wurtzite gallium nitride (P6₃mc, #186), interstitial hydrogen next to a tin-on-gallium substitution, charge +1, spin 1/2, about Cs symmetry, nucleus: Sn with 3 N at 2.07 to 2.08 Å, part of the defect and with the most spin | HSE06 (remark: this charge is never the stable one; the isotropic part lacks core polarization) | A(¹¹⁹Sn) principal value (smallest in magnitude) -10665 MHz | principal ¹¹⁹Sn hyperfine coupling constant of intermediate magnitude -10676 MHz | tin-119 hyperfine tensor eigenvalue with the largest absolute value -11570 MHz